MgAu2SnSe4 (space group I-4); r2SCAN; volumetric mass density 6.563 g cm⁻³; ⟨d_NN⟩ 2.588 Å; a 6.009 Å; c 11.95 Å; average nearest-neighbor distance at the 4-coordinate Au site 2.612 Å
TaVP2O10 (space group P4mm), at 4 GPa; HSE06; a 6.243 Å; c 4.040 Å; volumetric mass density 4.787 g cm⁻³; ⟨d_NN⟩ 1.563 Å; shortest bond length from O to its first coordination sphere 1.509 Å; distance from oxygen to the furthest atom in its first coordination sphere 1.796 Å